DFT results

one added water molecule (whole or as two hydroxyls) in amorphous InGaZnO4 of low density (5.24 g/cm³), at a site beside a void where it rests at charge 0 as two hydroxyls, with O bonded to Zn at 2.04 Å, In at 2.21 Å, Zn at 2.27 Å, and O bonded to Zn at 1.98 Å, In at 2.15 Å by HSE06 hybrid DFT (remark: a learned potential made the glass; not checked against measurements, and a related check on crystals missed; one site in one model) => energy change on splitting the molecule into two hydroxyl groups -0.48 eV